{"formula": "ScGaAl2N4", "sg": "R3m", "case": "+2.25% biaxial strain in the (0001) plane", "xc": "r2SCAN meta-GGA", "strain energy [meV atom⁻¹]": 14.12, "mean biaxial stress (tension positive) [GPa]": 8.509}
{"formula": "orthorhombic Mg3HgO4", "sg": "Cmmm", "xc": "SevenNet-l3i5 (machine-learned potential)", "bulk modulus B [GPa]": 152}